DFT results

formula, system, method, remark, result
amorphous InGaZnO4, "12 O atoms (those within 4 Å of the defect) at an O vacancy holding one H (charge +1; as H on metal; the missing O was bonded to 2 In and 2 Zn; nearest metals In at 2.0 Å, Zn at 2.2 Å, Zn at 2.2 Å, In at 2.6 Å and Zn at 3.2 Å)", r2SCAN, "not checked against measurements; a learned potential made the glass; without the cell's charged background, about 0.2 eV higher per unit of positive charge", average defect-induced change in the initial-state O 1s binding energy of the same atoms 0.19 eV
amorphous In-Ga oxide (In:Ga = 1:1), "12 O atoms (those within 4 Å of the defect) at interstitial H (charge -1; as H on metal; nearest metals In at 1.8 Å, Ga at 2.7 Å, In at 2.8 Å, Ga at 2.9 Å and Ga at 3.1 Å)", r2SCAN, "not checked against measurements; a learned potential made the glass; usually not the lowest form at this charge; without the cell's charged background, about 0.2 eV higher per unit of positive charge", average defect-induced change in the initial-state O 1s binding energy of the same atoms -0.06 eV
"amorphous mixed oxide of indium, gallium and zinc in the atomic proportions 2:2:1", "12 non-hydroxyl O atoms (those within 4 Å of the defect) at interstitial H (charge -1; as a hydroxyl; nearest metals In at 2.6 Å, In at 2.6 Å, In at 2.8 Å, Zn at 3.1 Å and In at 3.2 Å)", r2SCAN, "not checked against measurements; a learned potential made the glass; metals trap two of the electrons, and in HSE06 such forms are almost never as stable as charge +1; includes a lasting rearrangement of the glass; without the cell's charged background, about 0.2 eV higher per unit of positive charge", average defect-induced change in the initial-state O 1s binding energy of the same atoms -0.08 eV
amorphous In-Ga-Zn oxide (In:Ga:Zn = 1:1:2), "12 O atoms (those within 4 Å of the defect) at an O vacancy (charge +2; the missing O was bonded to 1 In, 1 Ga and 2 Zn; nearest metals Zn at 2.4 Å, In at 2.4 Å, Zn at 2.6 Å, Ga at 2.8 Å and Ga at 3.6 Å)", r2SCAN, "not checked against measurements; a learned potential made the glass; includes a lasting rearrangement of the glass; without the cell's charged background, about 0.2 eV higher per unit of positive charge", average defect-induced change in the initial-state O 1s binding energy of the same atoms 0.39 eV
"amorphous mixed oxide of indium, gallium and zinc in the atomic proportions 4:2:3", "11 O atoms (those within 4 Å of the defect) at interstitial H (charge -1; as H on metal; nearest metals In at 1.9 Å, In at 1.9 Å, Zn at 3.5 Å, Zn at 3.5 Å and In at 3.6 Å)", r2SCAN, "not checked against measurements; a learned potential made the glass; usually not the lowest form at this charge; includes a lasting rearrangement of the glass; without the cell's charged background, about 0.2 eV higher per unit of positive charge", average defect-induced change in the initial-state O 1s binding energy of the same atoms -0.09 eV
HfO2/SiO2/Si(001) stack with La doping in the dielectric, model's 4 O atoms bonded to two Hf in the amorphous HfO2 in a stack, PBEsol on HSE06 geometries, atoms' shifts narrowly missed their lab check; one small model of the interface; includes this model's interface dipole, "initial-state ⟨ΔBE⟩ of O 1s vs. the interior average of the amorphous SiO2 on top of the channel -1.13 eV; minimum initial-state O 1s core-level shift relative to the mean binding energy inside the amorphous SiO2 on the top surface of the channel -1.37 eV; maximum O 1s BE shift without core-hole relaxation, w.r.t. the mean inside the a-SiO2 on the channel's top side -0.84 eV"
"amorphous mixed oxide of indium, gallium and zinc in the atomic proportions 2:1:2", "19 O atoms (those within 4 Å of the defect) at an O vacancy holding one H (charge -1; as H on metal; the missing O was bonded to 1 In, 1 Ga and 2 Zn; nearest metals Ga at 1.5 Å, In at 1.9 Å, Zn at 2.2 Å, In at 3.0 Å and In at 3.6 Å)", r2SCAN, "not checked against measurements; a learned potential made the glass; metals trap two of the electrons, and in HSE06 such forms are almost never as stable as charge +1; without the cell's charged background, about 0.2 eV higher per unit of positive charge", average defect-induced change in the initial-state O 1s binding energy of the same atoms -0.12 eV
"gallium zinc oxide (amorphous, 1 Ga per 2 Zn)", "84 O atoms, defect-free, quenched sample 1", r2SCAN, not checked against measurements; a learned potential made the glass, "mean O 1s core-level binding-energy shift in the initial-state approximation for the 12 sites bonded to 4 Zn, with respect to the mean of all O sites -0.06 eV"
amorphous In-Ga-Zn oxide (In:Ga:Zn = 5:1:6), "11 non-hydroxyl O atoms (those within 4 Å of the defect) at interstitial H (charge -1; as a hydroxyl; nearest metals Zn at 2.3 Å, Zn at 2.3 Å, Zn at 2.5 Å, In at 2.6 Å and Ga at 2.7 Å)", r2SCAN, "not checked against measurements; a learned potential made the glass; it may ionize in a larger cell; metals trap two of the electrons, and in HSE06 such forms are almost never as stable as charge +1; includes a lasting rearrangement of the glass; without the cell's charged background, about 0.2 eV higher per unit of positive charge", average defect-induced change in the initial-state O 1s binding energy of the same atoms -0.18 eV
Al2SiO5-covered GaN(0001), model's 9 O atoms bonded to two Al and one Ga in the amorphous Al2SiO5 in a stack, PBEsol on HSE06 geometries, atoms' shifts narrowly missed their lab check; one small model of the interface, "average O 1s binding-energy shift in the initial-state approximation, referenced to the mean of the oxygen atoms inside the amorphous Al2SiO5 0.19 eV; min. initial-state O 1s CLS (vs. a-Al2SiO5 interior average) -0.36 eV; highest initial-state contribution to the oxygen 1s binding-energy shift relative to the mean line inside the a-Al2SiO5 0.49 eV"
"indium zinc oxide (amorphous, 1 In per 2 Zn)", "12 O atoms (those within 4 Å of the defect) at interstitial H (charge -1; as H on metal; nearest metals Zn at 1.6 Å, In at 2.3 Å, In at 2.5 Å, Zn at 2.8 Å and In at 3.1 Å)", r2SCAN, "not checked against measurements; a learned potential made the glass; the structure isn't a minimum in HSE06; usually not the lowest form at this charge; includes a lasting rearrangement of the glass; without the cell's charged background, about 0.2 eV higher per unit of positive charge", average defect-induced change in the initial-state O 1s binding energy of the same atoms 0.00 eV
amorphous In-Ga-Zn oxide (In:Ga:Zn = 1:3:6), "11 O atoms (those within 4 Å of the defect) at an O vacancy (charge 0; the missing O was bonded to 2 Ga and 2 Zn; nearest metals Ga at 1.4 Å, Ga at 1.6 Å, Zn at 2.1 Å, Zn at 2.5 Å and Zn at 3.3 Å)", r2SCAN, not checked against measurements; a learned potential made the glass, average defect-induced change in the initial-state O 1s binding energy of the same atoms -0.09 eV